When CoCrF6 (P-1, No. 2) is calculated with r2SCAN+U, the formation energy is -2.59 eV/atom.

We ran r2SCAN+rVV10 on Ac2O2Te (Amm2, No. 38) and found that its theoretical lowest direct bandgap is 2.62 eV.